Computed values

Compound	Symmetry	Case	Theory	Remark	Result
amorphous 4:1:1 indium-gallium-zinc oxide	-	O atom (bonded to 3 In; 2.85 Å from the defect) at an O vacancy holding one H (charge -1; as H on metal; the missing O was bonded to 4 In; nearest metals In at 1.6 Å, In at 2.0 Å, In at 2.3 Å, In at 2.7 Å and In at 3.8 Å)	LAK on r2SCAN geometries	such values missed their lab check; a learned potential made the glass; it may ionize in a larger cell; metals trap two of the electrons, and in HSE06 such forms are almost never as stable as charge +1	¹⁷O C_Q 4.15 MHz
the reactant complex of the gas-phase abstraction Ti(CH3CH(CH3)O)4 + OH → Ti(CH3CH(CH3)O)3(CH3C(CH3)O) + H2O	-	doublet	PBE0-D3(BJ)//ωB97X-D3(BJ)	not checked against measurements	H − H(separated reactants) at 298 K -30.0 kJ/mol
solid La(thd)3(bipy)	-	hypothetical molecular crystal isostructural with its dysprosium counterpart, space group P-1, 2 formula units per primitive cell	rev-vdW-DF2	this method missed its lab check on differences between like compounds; melting and decomposition are ignored; this method overstates metal-organics' vapor pressures, on average over tenfold; a very soft mode may overstate the entropy and pressure; this functional's sublimation energies depend on the pseudopotentials	base-10 logarithm of the vapor pressure in Pa at 25 °C -13.1; base-10 logarithm of the vapor pressure in Pa at 175 °C -0.8; base-10 logarithm of the vapor pressure in Pa at 225 °C 1.7; base-10 logarithm of the vapor pressure in Pa at 275 °C 3.7; sublimation temperature at 1 Torr vapor pressure 508 K
ZnEt2 adsorbed on bare tetragonal SrTiO3(001), SrO-ended	-	undissociated, 0.83 molecules/nm²	r2SCAN+rVV10	the real surface's reconstruction is left out	surface deformation energy 0.20 eV; adsorbate preparation energy 0.61 eV; interaction energy of adsorbate and substrate frozen in their adsorbed geometries -2.36 eV; dispersion component of the adsorption energy from the nonlocal correlation functional -0.41 eV
Si0.5Ge0.5(100)-(2×1), with one Cl on each dimer atom	-	etch step (*Si)2(*SiCl)GeCl + HCl(g) → (*Si)(*SiCl)GeCl2 + *SiH (HCl breaking the Ge-Si back bond), at the Ge that starts bonded to Cl at 2.16, Si at 2.40, Si at 2.41 and Si at 2.46 Å, whose 2.41 Å bond breaks, 1.22 nm² cell	r2SCAN+rVV10	one random arrangement of the alloy	outward dipole moment of the cell at the TS relative to the unreacted surface 0.00 e Å; Hirshfeld charge on the reacting Si atom at the transition state -0.04 e; Hirshfeld charge on the reacting Ge atom at the transition state 0.17 e; Hirshfeld charge on the reacting Cl atom at the transition state -0.01 e; Hirshfeld charge on the reacting H atom at the transition state 0.01 e; Δμ$_{z}$ per cell (surface with adsorbed products − initial surface, z pointing out of the surface) -0.04 e Å
NbC	Fm-3m	Cd migration by the vacancy mechanism, on Nb's site, paired with a vacancy of Nb	RPBE on r2SCAN geometries	not checked against measurements; the ideal crystal is unstable in this method	solute–vacancy binding energy (positive = attractive) -0.03 eV
Si–O bond scission in Si(OH)$_{3}$-OSiH$_{3}$, a molecular model of SiO$_{2}$, via acidic hydrolysis with H$_{3}$O⁺ in water	-	explicit solvation by 4 further H2O, 1 mol dm⁻³ etchant, by an associative mechanism	PBE0-D3(BJ)/SMD//B3LYP-D4	this method missed its lab check; in ωB97M-V/SMD it lies below a neighboring minimum, so is no barrier from that side; probably too high, as the hydronium must stay beside the bond	ΔG‡(TS1) vs. separated reactants (Si–O formation, 25 °C) 64.8 kJ/mol; Gibbs free energy of the second transition state (H transfer) relative to the separated reactants at 25 °C 79.4 kJ/mol
Al(hfac)(CH3)2 adsorbed on Al/Cu-terminated θ-CuAl2(101)	-	hfac: hexafluoroacetylacetonate	detailed balance with unit sticking on r2SCAN+rVV10//rev-vdW-DF2	the same calculation in rev-vdW-DF2 missed its lab check on binding energies; some starts fell apart, so it may be short-lived	log₁₀ of the desorption rate coefficient in s⁻¹ at 200 °C -1.1; log₁₀ of the desorption rate coefficient in s⁻¹ at 300 °C 2.6; log₁₀ of the desorption rate coefficient in s⁻¹ at 400 °C 5.2